crystal, case, theory, remark, result
GaP (F-43m) with 6.25% of the Ga atoms replaced by Sn (1.5×10²¹ cm⁻³), "neutral dopants on a regular lattice, r2SCAN cell of the dopant-free crystal, SOC off", TASK on r2SCAN geometries, not checked against measurements, unfolded-band spectral weight at k_F 72 %; contribution of tin orbitals to the band on the Fermi surface (FS) 16 %; wavefunction weight of the undoped band on the replaced atom at k_F 3.7 %
Zn2SnO4 (P4122) with H on 3.12% of the O sites (1.5×10²¹ cm⁻³), "periodic array of neutral dopants, site beside 3 Zn and 1 Sn, at the undoped r2SCAN lattice, site symmetry 1, no spin-orbit coupling", TASK on r2SCAN geometries, not checked against measurements, unfolded-band spectral weight at k_F 67 %; contribution of hydrogen orbitals to the band on the Fermi surface (FS) 1.3 %; wavefunction weight of the undoped band on the replaced atom at k_F 1.6 %